Simulation summary

transition-state theory on HSE06-D3(BJ)//r²SCAN+rVV10 predicts that the reaction O-[C5H13O2Si]* + MoO2Cl2 → O-MoO2Cl* + [C5H13O2Si]Cl* at a full inhibitor layer of trimethoxy(propyl)silane (bound by Si(nPr)(OMe)3 + H* → SiC5H13O2* + CH4O; 2.5 per nm²), less one molecule per cell, on a-HfO2 (6.7 OH/nm²) (1.19 nm² cell, gas at 10 Pa) (remark: not checked against measurements; one patch of a glass that a learned potential made; the product can fall back, so it assumes a further step that takes 1 s; with estimated vibrations) has a common logarithm of the net per-site reaction rate in s⁻¹ at 250 °C, competition from other reactions ignored of -6.8, a common logarithm of the net per-site reaction rate in s⁻¹ at 400 °C, competition from other reactions ignored of -6.2 and a common logarithm of the net per-site reaction rate in s⁻¹ at 550 °C, competition from other reactions ignored of -7.5.
LDA gives tetragonal P42/nmc Hf0.5Zr0.5O2 with Er substituting 6.25% of the cation sites and charge-compensating vacancies on 1.56% of the O sites (clamped to the polar phase's (111) plane at 0% biaxial strain, in its own lowest orientation, one quasi-random Hf15Zr15Er2O63 cell) (remark: not checked against measurements; 4f levels left out) a calculated band gap E_g (counting any defect levels) of 4.07 eV.
CCSD(T)//ωB97X-D3(BJ) gives the gas-phase dissociative ionization e⁻ + 1,3-C4H6 → CH2CHCHCH⁺ (rearranged) + H + 2 e⁻ (parent molecule: 1,3-butadiene) a 0 K thermochemical limit for the reaction of 11.84 eV.
r²SCAN-D4/SMD//B3LYP-D4 gives Si–N bond scission by H3PO4 in water for the SiH(NH2)2–NHSiH3 cluster model of H-rich SiN_x or polysilazane (3 further explicit waters, etchant at 1 mol/L, associative path) (remark: this method missed its lab check; in ωB97M-V/SMD it lies below a neighboring minimum, so is no barrier from that side) a free energy of the H-transfer transition state TS4 relative to the isolated reactants at 25 °C of -61.9 kJ/mol.
LAK on r²SCAN geometries gives a Ga atom (bonded to 5 O; 3.88 Å from the defect) at interstitial H (charge -1; as a hydroxyl; nearest metals Ga at 2.5 Å, Ga at 2.6 Å, Ga at 2.6 Å, In at 2.7 Å and Ga at 3.4 Å) in amorphous multicomponent oxide with In, Ga and Zn cations in a mole ratio of 1:2:1 (remark: such values missed their lab check; a learned potential made the glass; metals trap two of the electrons, and in HSE06 such forms are almost never as stable as charge +1; includes a lasting rearrangement of the glass; the sign means little, as η is near 1) a quadrupole interaction constant C_Q of the ⁷¹Ga nucleus of 10.1 MHz.
r²SCAN+rVV10 gives the reaction GeH3SiH3(g) → GeH3* + SiH3* (dissociative adsorption) at two bonded surface atoms (bare Si and bare Si) on H-terminated Si(110) (except at the reaction site) (1.25 nm² cell) a Δμ_⊥ per cell (TS minus unreacted surface, positive toward vacuum) of 0.03 e Å, a Hirshfeld partial charge of the reacting Ge at the TS of 0.16 e and a change in the cell's outward dipole (with the products adsorbed, from the surface before the step) of 0.04 e Å.
B2GP-PLYP-D3(BJ)//ωB97X-D3(BJ) predicts that the gas-phase dissociation InHMeCl → InMeCl + H (remark: not checked against measurements) has a bond cleavage energy at 0 K of 2.78 eV.
B2GP-PLYP-D3(BJ)//ωB97X-D3(BJ) gives gaseous Ti(OtBu) (name: (tert-butoxo)titanium) (remark: not checked against measurements) a first VDE of the corresponding monoanion of 0.78 eV.
HSE06 (relaxed in HSE06) + transition-state theory with r²SCAN prefactors gives an O vacancy holding two H in amorphous In-Ga oxide (In:Ga = 1:5) (mean over sites) (remark: a learned potential made the glass; not checked against measurements) an order of magnitude (log10) of the per-second rate of the lowest-barrier H hop among the metals at 100 °C, charge state 0 of -0.1, an order of magnitude (log10) of the per-second rate of the lowest-barrier H hop among the metals at 250 °C, charge state 0 of 3.6 and an order of magnitude (log10) of the per-second rate of the lowest-barrier H hop among the metals at 400 °C, charge state 0 of 5.7.
r²SCAN+rVV10 predicts that one Ir adatom on the Cu(111) surface biaxially compressed by 1.5% (remark: not checked against measurements) has a lowest hopping diffusion barrier of 0.065 eV.
HSE06 predicts that a Li substitutional (Li_C) in diamond (C) has a closest lithium–carbon distance, charge state +1 of 1.72 Å, a magnitude of the Li displacement from its lattice site for defect charge +1 of 0.47 Å, a closest lithium–carbon distance, charge state 0 of 1.75 Å, a magnitude of the Li displacement from its lattice site for defect charge 0 of 0.10 Å, a closest lithium–carbon distance, charge state -1 of 1.68 Å and a magnitude of the Li displacement from its lattice site for defect charge -1 of 0.14 Å.
HSE06 on r²SCAN geometries gives a Zn atom (bonded to 4 O; 3.62 Å from the defect) at an O vacancy holding two H (charge 0; as two H on metals; the missing O was bonded to 1 Ga and 2 Zn; nearest metals Zn at 1.8 Å, Zn at 1.9 Å, Ga at 2.4 Å, Zn at 3.3 Å and Ga at 3.3 Å) in amorphous multicomponent oxide with In, Ga and Zn cations in a mole ratio of 1:1:4 (remark: such values missed their lab check; a learned potential made the glass; the sign means little, as η is near 1) a zinc-67 quadrupolar coupling C_Q of -13.9 MHz.
HSE06-D3(BJ)//r²SCAN+rVV10 with a CCSD(T) cluster correction gives the reaction SiH2* → Si* + H2(g) (elimination from an adsorbed fragment; the group's H leaves with one of its own H atoms) bridging the two atoms of one dimer (Ge and Ge) on otherwise hydrogen-terminated Ge(001) 2x1 surface (2.56 nm² cell) (remark: not checked against measurements) a reaction energy to the separated products of 1.37 eV, a pre-desorption reaction energy (to adsorbed products) of 1.33 eV and an energy needed to release the adsorbed product into the gas phase of 0.04 eV.
transition-state theory on r²SCAN+rVV10 predicts that the etch step *WO2 + *Cl → WO2Cl(g) (the W is an adatom, and takes Cl from the terrace) on W(110) with a terrace Cl density of 3.5 per nm² (1.13 nm² cell) (remark: not checked against measurements; a higher saddle may lie on the way; the products lie above the transition state) has a log10 of the first-order rate constant k (s⁻¹) for crossing the barrier at 25 °C of -3.2, a log10 of the first-order rate constant k (s⁻¹) for crossing the barrier at 250 °C of 3.7 and a log10 of the first-order rate constant k (s⁻¹) for crossing the barrier at 600 °C of 7.4.
r²SCAN+rVV10 gives the reaction O-H* + Si(nPr)(OMe)3 → O-Si(nPr)(OMe)2* + MeOH (first ligand exchange) on α-cristobalite SiO2(101) with 4.9 single silanols per nm² (1.63 nm² cell) (remark: this method missed its lab check on barriers; a higher saddle may lie on the way) an activation energy with respect to the adsorbed reactant of 0.98 eV, a ΔE_TS with reactants at infinite separation as reference of -0.10 eV and an energy barrier of the reverse surface reaction, from adsorbed products of 1.11 eV.
r²SCAN+rVV10 gives the reaction Ru(tmm)(CO)3 → Ru(tmm)(CO)2* + CO (Ru(tmm)(CO)3 = tricarbonyl(trimethylenemethane)ruthenium) on amorphous InGaZnO4 with 6.9 OH per nm² (1.16 nm² cell) (remark: not checked against measurements; one patch of a glass that a learned potential made; the slab has a lower form) a ΔE_rxn (separated reactants → adsorbed products) of 0.24 eV, a reaction energy from the separated reactants to the separated products of 0.46 eV and an energy cost of desorbing the volatile by-product of 0.22 eV.